DFT results

Compound & Space group & Case & Method & Remark & Result \\
\hline
MeOH adsorbed on W(110), with half a layer of O in threefold hollows (2×1) & - & molecular adsorption, coverage 0.88 nm⁻² & r²SCAN+rVV10 & - & deformation energy of the surface 0.22 eV; deformation energy of the adsorbate 0.04 eV; interaction energy of the deformed adsorbate and surface -1.21 eV; nonlocal dispersion term of the adsorption energy -0.26 eV; zero-point energy change on adsorption 0.07 eV; highest harmonic wavenumber of the adsorbate 3566 cm-1 \\
SiMeCl3 adsorbed on α-quartz SiO2(0001) with 9.7 geminal silanols per nm² & - & molecular adsorption, coverage 0.70 nm⁻² & ωB97M-V//r²SCAN+rVV10 & the same calculation in r2SCAN+rVV10 missed its lab check & adsorption energy (negative if bound) -0.41 eV \\
splitting of SiH$_3$N(CH$_3$)$_2$* into co-products N(CH$_3$)$_2$* and SiH$_3$* on the (321) face of molybdenum & - & - & RPBE//rev-vdW-DF2 & not checked against measurements & reaction energy (each species adsorbed separately) -1.23 eV \\
amorphous In-Zn-O with In:Zn = 1:3 & - & Zn atom (bonded to 4 O; 3.74 Å from the defect) at interstitial H (charge +1; as a hydroxyl; nearest metals Zn at 2.3 Å, Zn at 2.4 Å, Zn at 2.5 Å, Zn at 2.6 Å and Zn at 2.7 Å) & r²SCAN & such values missed their lab check; a learned potential made the glass & quadrupole coupling C_Q of ⁶⁷Zn 15.7 MHz; field-gradient asymmetry η 0.40 \\
amorphous Al2O3 with 7.2 OH per nm² & - & reaction O-H* + HfCp2Cl2 → O-Hf(C5H5)2Cl* + HCl (HfCp2Cl2 = dichlorobis(cyclopentadienyl)hafnium), 1.11 nm² cell, gas at 10 Pa & transition-state theory on HSE06-D3(BJ)//r²SCAN+rVV10 & r2SCAN+rVV10 missed its lab check on sticking probabilities; no saddle was found; one patch of a glass that a learned potential made; the slab has a lower form; with estimated vibrations & log10 of the net rate per site in s⁻¹, ignoring competing reactions (150 °C) 4.1; log10 of the net rate per site in s⁻¹, ignoring competing reactions (250 °C) 4.1; log10 of the net rate per site in s⁻¹, ignoring competing reactions (350 °C) 4.0; log10 of the net rate per site in s⁻¹, ignoring competing reactions (450 °C) 4.0 \\
clean anatase TiO$_2$(101) & - & ligand transfer O* + SO2Cl2 → O-SO2Cl* + Cl*, which hands Cl to a top Ti atom (originally bonded to 5 O), in-plane supercell area: 1.55 nm2 & HSE06-D3(BJ)//r²SCAN+rVV10 & not checked against measurements & activation barrier (from the adsorbed state) 1.17 eV; transition-state energy (relative to the separated reactants) 0.38 eV; reverse barrier 2.22 eV; overall barrier (largest rise from any state to a later one) 1.17 eV \\
AlN & - & Ni-for-Al substitution, lowest formation energy configuration for each q & HSE & not checked against measurements & lowest principal value of the elastic dipole (positive if it expands the crystal) (charge 0) 1.7 eV; middle principal value of the elastic dipole (positive if it expands the crystal) (charge 0) 1.7 eV; highest principal value of the elastic dipole (positive if it expands the crystal) (charge 0) 2.0 eV \\
Ta(C$_2$H$_5$)Cl$_4$(a) + H(a) → TaCl$_4$(a) + C$_2$H$_6$(a) on Al$_3$Ta(110) (Al-terminated) & - & - & harmonic transition-state theory on optB88-vdW//rev-vdW-DF2 & the same calculation in rev-vdW-DF2 missed its lab check on barriers; a lower minimum lies just before the saddle & log10 of the forward rate constant in s⁻¹ (200 °C, per site at unit coverages) 9.2; log10 of the forward rate constant in s⁻¹ (300 °C, per site at unit coverages) 9.9; log10 of the forward rate constant in s⁻¹ (400 °C, per site at unit coverages) 10.3 \\
ZrSiO$_4$ & I4$_1$/amd & Li at an interstitial site, dopant-favourable growth limit, μ_Li − μ_Li(elemental) = -1.23 eV & r²SCAN with HSE06 band edges & a lower state may be missing; not checked against measurements & formation energy with Fermi level at valence band top (charge +1) -3.34 eV; formation energy with Fermi level in mid gap -0.12 eV \\
amorphous InGaZnO4 & - & O atom (of a hydroxyl; neighbours Zn at 1.93 Å (which has 4 O), In at 2.13 Å (6 O), Zn at 2.17 Å (5 O); H at 0.979 Å; 0.98 Å from the defect) at interstitial H (charge +1; as a hydroxyl; nearest metals Zn at 2.2 Å, Zn at 2.4 Å, In at 2.5 Å, Ga at 2.7 Å and Ga at 2.8 Å) & LAK ΔSCF on r²SCAN geometries & a learned potential made the glass; without the cell's charged background, about 0.2 eV higher per unit of positive charge & core-level O 1s binding-energy shift (relative to its element's mean in the defect-free film) 1.68 eV \\
splitting of RuO(OH)* into co-products RuO* and OH* on the (10$\bar{1}$1) face of ruthenium & - & - & harmonic transition-state theory on r²SCAN+rVV10//rev-vdW-DF2 & the same calculation in rev-vdW-DF2 missed its lab check on barriers & log10 of the forward rate constant in s⁻¹ (200 °C) 6.2; log10 of the forward rate constant in s⁻¹ (300 °C) 7.4; log10 of the forward rate constant in s⁻¹ (400 °C) 8.3; log10 of the backward rate constant in s⁻¹ (300 °C, per site at unit coverages) 7.8 \\
SrRuO$_3$/t-BaTiO$_3$ (P4mm)/SrRuO$_3$ (001) junction with SrO-terminated electrodes at zero bias (short circuit) & - & monodomain ferroelectric of 17 cation planes with TiO$_2$ terminations, biaxially strained by -2.2%, cubic-perovskite-type SrRuO$_3$ epitaxially strained to it, atomically sharp interfaces & r²SCAN+rVV10 & not checked against measurements & lower principal strain of the electrode to fit the film (positive if tensile) -1.1 %; higher principal strain of the electrode to fit the film (positive if tensile) -1.1 % \\